According to DFT-r2SCAN, Nb2Pd (Fmmm) (+0.5% biaxial strain in the (100) plane) has a density of states N(E) averaged over approximately E_F ± 0.2 eV of 0.690 states/eV per atom, an avg. Fermi velocity v_F of 5.251 10⁵ m/s, a total energy per atom referenced to zero strain of 0.469 meV per atom and a mean in-plane normal stress in the tension-positive convention of 0.855 GPa.

According to DFT-PBEsol, W3Te (Pm-3n) has a density of states N(E) averaged over approximately E_F ± 0.2 eV of 0.652 states/eV per atom, a Voigt–Reuss–Hill shear modulus of 75.29 GPa, a polycrystalline Young's modulus (Hill) of 205.1 GPa, an elastic constant C11 of 399.6 GPa, an elastic constant C12 of 172.3 GPa and an elastic constant C44 of 56.82 GPa.

At the HISS level, VCuAl2 (P4/mmm) (in the VPtAl2 lattice) shows a density of states N(E) averaged over approximately E_F ± 0.2 eV of 0.176 states/eV per atom and an avg. Fermi velocity v_F of 6.703 10⁵ m/s.

According to DFT-HSE06, Al4AsSbBi2 (P2/m) has a density of states N(E) averaged over approximately E_F ± 0.2 eV of 0.374 states/eV per atom.

At the DFT-r2SCAN level, Sc4HfCu (P4/mmm) shows a density of states N(E) averaged over approximately E_F ± 0.2 eV of 1.110 states/eV per atom, a directionally averaged bare plasma frequency of 2.657 eV, an ab-plane unscreened plasma frequency of 3.033 eV, a c-axis Drude plasma frequency of 1.669 eV, an orientation-averaged ρλ product of 17.30 10⁻¹⁶ Ω m² and a (ρλ)_ab of 14.56 10⁻¹⁶ Ω m².

At the DFT (LDA) level, Ti2TaAl3 (Cmmm) shows a density of states N(E) averaged over approximately E_F ± 0.2 eV of 0.696 states/eV per atom.

According to DFT (LDA), TaAu2 (I4/mmm) (in the HfAu2 lattice) has a density of states N(E) averaged over approximately E_F ± 0.2 eV of 0.821 states/eV per atom and an avg. Fermi velocity v_F of 3.613 10⁵ m/s.

According to vdW-DF-cx, Mn2N (P63/mmc) has a density of states N(E) averaged over approximately E_F ± 0.2 eV of 0.872 states/eV per atom.